Computed values

| crystal | case | theory | remark | result |
|---|---|---|---|---|
| titanium solute at the Σ9 (221)[1-10] coincidence-site-lattice symmetric tilt boundary in bcc molybdenum | area per solute atom of 0.89 nm² | RPBE | only its sign in r2SCAN was checked against measurements | Rice-Wang strengthening energy per solute atom (positive = strengthening, negative = embrittling), solute in its most stable site on either fracture surface 0.11 eV |
| F at the Σ5 symmetric tilt grain boundary on the (210) plane with [001] tilt axis in fcc Cu | area per solute atom of 0.86 nm² | RPBE | only its sign in r2SCAN was checked against measurements | Rice-Wang strengthening energy per solute atom (positive = strengthening, negative = embrittling), solute in its most stable site on either fracture surface -1.52 eV |
| tungsten at the (10-13)[1-210] symmetric tilt grain boundary in hcp ruthenium | area per solute atom of 0.67 nm² | r2SCAN | only its sign was checked against measurements; the host has moments that may be an artifact | change in Griffith work of interfacial separation per solute atom (Rice-Wang, negative if embrittling), solute kept at the site where cleavage finds it 0.57 eV; change in work of separation per unit area (solute left in its as-cleaved position) 0.14 J/m2 |